We ran rev-vdW-DF2 on CH$_{3}$CHCH$_{2}$ adsorbed on Si-terminated PtSi(011) (b < a < c) precovered with 12.7 Pt nm⁻² (cell cross-section 1.58 nm^2) (remark: this method missed its lab check on clean surfaces; the surface itself rearranges; the layer rearranges into a lower form than its reference; the layer has a lower arrangement that the search missed; the layer is metastable) and found that its adsorbate binding energy (negative = attractive) is -1.33 eV.
We ran r2SCAN+rVV10 on Cl2 adsorbed on α-cristobalite SiO2(101) with 4.9 F per nm² (coverage 0.61 per nm², intact) (remark: not checked against measurements) and found that its electronic adsorption energy ΔE$_{ads}$, exothermic negative is -0.28 eV.
When SiH$_{4}$* on Cl-precovered Ir(111), 7.8 Cl nm⁻² (cell cross-section 1.03 nm^2) is calculated with optB88-vdW//rev-vdW-DF2 (remark: the same calculation in rev-vdW-DF2 missed its lab check on clean surfaces; a pose with a barely broken bond is lower; an adsorbed state may be short-lived; only a state on top of the layer, and a chemisorbed one may have been missed; it may split as it lands; the search may have missed a lower arrangement of the layer), the adsorbate binding energy (negative = attractive) is -0.24 eV.
When acetylacetone (enol) adsorbed on chlorinated α-Al2O3(0001), with 5.1 terminal Cl and 5.1 bridging OH per nm² (molecularly adsorbed at 0.73 per nm²) is calculated with rev-vdW-DF2//r2SCAN+rVV10 (remark: not checked against measurements), the electronic adsorption energy ΔE$_{ads}$, exothermic negative is -0.96 eV.
When CH3OH adsorbed on Mo(110) precovered with 5.3 I per nm² (1.12 nm² cell) is calculated with RPBE//rev-vdW-DF2 (remark: the same calculation in rev-vdW-DF2 missed its lab check on clean surfaces; the layer rearranges into a higher form than its reference, and a lower one may exist), the adsorbate binding energy (negative = attractive) is 0.10 eV and the coverage-induced change in adsorption energy from the clean surface (positive if weaker) is 0.38 eV.
We ran rev-vdW-DF2//r2SCAN+rVV10 on O2 adsorbed on fluorinated MgO(111), with 13.1 bridging F per nm² (coverage 1.09 per nm², intact) (remark: not checked against measurements) and found that its electronic adsorption energy ΔE$_{ads}$, exothermic negative is -0.07 eV.
When Al(N(CH3)2)3 adsorbed on Al/Ni-terminated NiAl(110) precovered with 1.2 iPr-dad per nm² (1.64 nm² cell, iPr-dad: 1,4-diisopropyl-1,4-diazabutadiene) is calculated with rev-vdW-DF2 (remark: this method missed its lab check on clean surfaces), the adsorbate binding energy (negative = attractive) is -2.07 eV and the coverage-induced change in adsorption energy from the clean surface (positive if weaker) is 0.50 eV.
When adsorbed WF$_{6}$ on the hydroxylated (001) surface of monoclinic ZrO$_{2}$, with 7.5 bridging OH groups per nm² (molecularly adsorbed at 0.93 per nm²) is calculated with r2SCAN+rVV10 (remark: not checked against measurements; at best metastable, as a reacted form is lower in r2SCAN+rVV10), the electronic adsorption energy ΔE$_{ads}$, exothermic negative is -1.58 eV.
We ran HSE06-D3//r2SCAN+rVV10 on H$_{2}$O$_{2}$ on GaN(0001) terminated by a 3:1 mix of NH$_{2}$ and NH$_{3}$ on the top Ga atoms (molecularly adsorbed at 0.95 per nm²) (remark: not checked against measurements; the slab has an unscreened polarization field) and found that its electronic adsorption energy ΔE$_{ads}$, exothermic negative is -0.45 eV.
When adsorbed HCl on the Ni-terminated δ-phase Ni$_{2}$Si(100) slab (lattice parameters b < a < c) with a preadsorbed SiCl coverage of 9.6 nm⁻² (cell cross-section 1.05 nm^2) is calculated with rev-vdW-DF2 (remark: this method missed its lab check on clean surfaces), the adsorbate binding energy (negative = attractive) is -0.20 eV.
When the MeCpPtMe3 + clean Al(111) adsorption system (molecularly adsorbed at 0.91 per nm²) is calculated with rev-vdW-DF2 (remark: the same calculation in r2SCAN+rVV10 missed its lab check; at best metastable, as a reacted form is lower in r2SCAN+rVV10), the electronic adsorption energy ΔE$_{ads}$, exothermic negative is -0.61 eV.
When HBr/a-HfO$_{2}$, clean amorphous surface (molecularly adsorbed at 0.84 per nm²) is calculated with HSE06-D3//r2SCAN+rVV10 (remark: not checked against measurements; one small patch, and a learned potential made the glass; at best metastable, as a reacted form is lower in r2SCAN+rVV10), the electronic adsorption energy ΔE$_{ads}$, exothermic negative is -0.65 eV.
We ran RPBE//rev-vdW-DF2 on CH$_{2}$CO(ads) on the mixed Ni–Si termination of NiSi(010) (unit cell edges b < a < c) (remark: the same calculation in rev-vdW-DF2 missed its lab check) and found that its adsorbate binding energy (negative = attractive) is -1.64 eV and its formation energy relative to CH$_{4}$(g), H$_{2}$O(g) and H$_{2}$(g) is 2.31 eV.
When atomic F adsorbed on Si-terminated Mo$_{3}$Si(110) precovered with 8.9 F per nm² (cell cross-section 1.35 nm^2) is calculated with optB88-vdW//rev-vdW-DF2 (remark: the same calculation in rev-vdW-DF2 missed its lab check on clean surfaces; the surface itself rearranges), the adsorbate binding energy (negative = attractive) is -4.89 eV and the coverage-induced change in adsorption energy from the clean surface (positive if weaker) is 0.19 eV.
When SiH3Cl adsorbed on Co/Si-terminated CoSi(100) precovered with 0.6 iPr-dad per nm² (1.56 nm² cell, iPr-dad: 1,4-diisopropyl-1,4-diazabutadiene) is calculated with r2SCAN+rVV10//rev-vdW-DF2 (remark: the same calculation in rev-vdW-DF2 missed its lab check on clean surfaces; it may split as it lands; the slab's lower magnetic state isn't used), the adsorbate binding energy (negative = attractive) is -1.95 eV.
We ran RPBE//rev-vdW-DF2 on (CH₃)₂NNH₂ on O-precovered Ru(0001) (9.8 O/nm²) (slab area 1.02 × 10⁻¹⁴ cm² per cell) (remark: the same calculation in rev-vdW-DF2 missed its lab check on clean surfaces) and found that its adsorbate binding energy (negative = attractive) is -0.46 eV and its coverage-induced change in adsorption energy from the clean surface (positive if weaker) is 0.03 eV.
When the Cl adatom on Co-precovered, Si-terminated CoSi$_{2}$(111) (5.4 Co/nm²) (cell cross-section 1.12 nm^2) is calculated with rev-vdW-DF2 (remark: this method missed its lab check on clean surfaces), the adsorbate binding energy (negative = attractive) is -3.41 eV and the coverage-induced change in adsorption energy from the clean surface (positive if weaker) is -0.19 eV.
When SiH$_{3}$CH$_{3}$ adsorbed on a silicon-terminated TaSi$_{2}$(10$\bar{1}$2) slab precovered with 7.9 bromine atoms per nm² (cell cross-section 1.53 nm^2) is calculated with r2SCAN+rVV10//rev-vdW-DF2 (remark: the same calculation in rev-vdW-DF2 missed its lab check on clean surfaces; the surface itself rearranges; an adsorbed state may be short-lived; the layer has a lower arrangement that the search missed; may include a further rebuilding of the surface), the adsorbate binding energy (negative = attractive) is -0.27 eV.
When Ta(NtBu)(NEt2)3 adsorbed on fluorinated rutile TiO2(110), with 5.2 terminal F and 5.2 bridging F per nm² (molecularly adsorbed at 0.65 per nm²) is calculated with HSE06-D3//r2SCAN+rVV10 (remark: not checked against measurements; its spin isn't that in which it was relaxed; the program warned about an electronic state; the gap nearly closes, so it's sensitive to the cell and method; depends on the slab's thickness; the surface is metastable, as it has a lower form), the electronic adsorption energy ΔE$_{ads}$, exothermic negative is -1.83 eV.
We ran r2SCAN+rVV10//rev-vdW-DF2 on AlH2(acac) adsorbed on Al/Cu-terminated η2-CuAl(001) (axes b < c < a) (acac: acetylacetonate) (remark: the same calculation in rev-vdW-DF2 missed its lab check) and found that its adsorbate binding energy (negative = attractive) is -2.90 eV and its ΔE$_{form}$ (ref. Al(s), CH$_{4}$(g), H$_{2}$O(g), H$_{2}$(g)) is 2.02 eV.
We ran rev-vdW-DF2//r2SCAN+rVV10 on adsorbed BCl$_{3}$ on Ge(111):H with every surface Ge site bearing one H (molecularly adsorbed at 0.80 per nm²) (remark: not checked against measurements) and found that its electronic adsorption energy ΔE$_{ads}$, exothermic negative is -0.24 eV.
We ran HSE06-D3//r2SCAN+rVV10 on HBr adsorbed on AlN(0001), with OH on three in four of the top Al atoms and H2O on the rest (coverage 1.00 per nm², intact) (remark: not checked against measurements; the slab has an unscreened polarization field; the surface is metastable, as it has a lower form; at best metastable, as a reacted form is lower in r2SCAN+rVV10) and found that its electronic adsorption energy ΔE$_{ads}$, exothermic negative is -0.25 eV.
We ran optB88-vdW//rev-vdW-DF2 on RhF$_{6}$ adsorbed on Rh(111) with a precoverage of 7.9 CO nm⁻² (cell cross-section 1.01 nm^2) (remark: the same calculation in rev-vdW-DF2 missed its lab check on clean surfaces) and found that its adsorbate binding energy (negative = attractive) is -3.53 eV and its coverage-induced change in adsorption energy from the clean surface (positive if weaker) is 0.77 eV.
We ran rev-vdW-DF2 on PF$_{3}$ adsorbate on Ni$_{2}$Al$_{3}$(10$\bar{1}$1), Al-terminated (remark: this method missed its lab check; an adsorbate has partly split; some starts fell apart, so it may be short-lived) and found that its adsorbate binding energy (negative = attractive) is -1.82 eV and its formation energy relative to HF(g), PH$_{3}$(g) and H$_{2}$(g) is -3.22 eV.
When SiH$_{3}$OCH$_{3}$* on Si-terminated ZrSi$_{2}$(021) (c < a < b) is calculated with r2SCAN+rVV10//rev-vdW-DF2 (remark: the same calculation in rev-vdW-DF2 missed its lab check), the adsorbate binding energy (negative = attractive) is -1.05 eV and the reaction energy of formation from gaseous CH$_{4}$, H$_{2}$O, SiH$_{4}$ and H$_{2}$ is -0.49 eV.
When Ti(OiPr)4 adsorbed on bare Cu2O(111) (molecularly adsorbed at 0.81 per nm²) is calculated with HSE06-D3//r2SCAN+rVV10 (remark: not checked against measurements), the electronic adsorption energy ΔE$_{ads}$, exothermic negative is -3.78 eV.
When SiH$_{3}$CH$_{3}$ adsorbed on a silicon-terminated NbSi$_{2}$(10$\bar{1}$2) slab precovered with 6.5 bromine atoms per nm² (cell cross-section 1.53 nm^2) is calculated with optB88-vdW//rev-vdW-DF2 (remark: the same calculation in rev-vdW-DF2 missed its lab check on clean surfaces; the surface itself rearranges; an adsorbed state may be short-lived), the adsorbate binding energy (negative = attractive) is -0.37 eV.